Simulation summary

Formula & Case & Method & Remark & Isotropic ¹⁸⁷Re hyperfine coupling a [MHz] & Axial ¹⁸⁷Re hyperfine coupling b (A∥ = a + 2b) [MHz] \\
\hline
silicon-I & Re$_{i}$, charge -1, spin 1, about Td symmetry, nucleus: Re with 10 Si at 2.46 to 2.71 Å, part of the defect and with the most spin & DD-PBE0 on HSE06 geometries & transition-metal guests' couplings missed their lab check; sensitive to the k-mesh; the orbital term is left out, and may be large & -31.1 & 0.00 \\